First-principles data

At the r2SCAN+rVV10 level, Li3Ti5Ir3Pt2Sn5 (space group I-4m2) shows a K_0 of 158 GPa.
According to r2SCAN, monoclinic BaO₄Ru (space group P2₁/c) has a K_0 of 49 GPa.
According to r2SCAN, monoclinic K₂S₃Sc₆Se₆ (space group P2/m) has a K_0 of 58 GPa.
According to r2SCAN, NiTi2S4 (space group C2/m) has a K_0 of 79 GPa.